Simulation summary

According to HSE, substitutional F on the S site (F_S) in ZnLa₂BaS₅ [I4/mcm] (site 4c at 0 0 0) has a trap level Et − Ev (+1/0) of 2.32 eV and a donor ionization energy (+1/0) of 0.02 eV. According to HSE, interstitial Ti (Tiᵢ) in Ruddlesden–Popper Ti₂Sr₃O₇ [I4/mmm] (remark: further charges may be stable) has a trap level Et − Ev (+4/+3) of 3.44 eV, a trap depth Ec − Et (+4/+3) of 0.02 eV, a trap level Et − Ev (+3/+2) of 3.46 eV, a trap depth Ec − Et (+3/+2) of 0.00 eV, a trap level Et − Ev (+2/+1) of 3.46 eV and a trap depth Ec − Et (+2/+1) of 0.00 eV.